At the HSE06 ΔSCF on r2SCAN+rVV10 geometries level, a surface Mg atom (bonded to 5 O, and to F of the adsorbate; level with the adsorbate-free surface's top heavy atom; one of 4 alike) beside intact adsorbed SiF4 on pristine MgO (100) facet (adsorbed at an areal density of 0.71/nm²) (remark: its lab check passed, but had no case like this) shows a core-level Mg 2p3/2 binding-energy shift (relative to the substrate's own line) of 1.01 eV.